Simulation summary

Compound & Symmetry & Case & Theory & Remark & Result \\
\hline
Au$_2$InPdSb & P3m1, no. 156 & - & MS-PBEl & - & N(E) within ~0.2 eV of E$_F$ 0.346 states/eV per atom \\
MgPdPtSn & F$\bar{4}$3m, no. 216 & in the unit cell of MgPtPdAl & DFT (PBEsol) & - & N(E) within ~0.2 eV of E$_F$ 0.320 states/eV per atom; avg. Fermi velocity v$_F$ 10.14 10⁵ m/s; unscreened plasma energy averaged over polarisation directions 7.851 eV; (ρλ)_avg over directions 8.371 10⁻¹⁶ Ω m² \\
Al$_3$Mo$_4$ & P6/mmm, no. 191 & in the unit cell of Nb$_4$Al$_3$ & HSE06 hybrid DFT & doubtful: the average over energy may be far from the value at the Fermi level itself, and can even change the other way & N(E) within ~0.2 eV of E$_F$ 0.524 states/eV per atom \\
Mo$_3$Rh & P6$_3$/mmc, no. 194 & - & AM05 & - & N(E) within ~0.2 eV of E$_F$ 1.180 states/eV per atom \\